Simulation summary

At the TASK level, rhombohedral MgV2ZrO6 (space group R3, #146) (magnetic ordering: ferromagnetic) shows a calculated band gap of 0.00 eV.
According to HSE06, monoclinic CuMn3Ag2 (space group Pm, #6) has a calculated band gap of 0.00 eV.
At the LDA (VWN) level, trigonal Sn2As2Te5 (space group P-3m1, #164) shows a calculated band gap of 0.21 eV.
According to r²SCAN, tetragonal Ru2Al3 (space group I4/mmm, #139) (+1.5% uniaxial deformation along [100]) has a calculated band gap of 0.00 eV.
At the evGW@r2SCAN level, orthorhombic GeSiCSn (space group I212121, #24) (+1% uniaxial deformation along [010]) shows a calculated band gap of 0.91 eV.
At the LDA level, monoclinic In2Ga3P4Sb (space group Cm, #8) shows a calculated band gap of 0.44 eV.
At the PBEsol+D3(BJ) level, orthorhombic Ca2PN3 (space group Cmce, #64) shows a calculated band gap of 2.47 eV.
At the rev-vdW-DF2 level, Ta2Pt3S6Se4 (space group P3m1) shows a calculated band gap of 0.00 eV.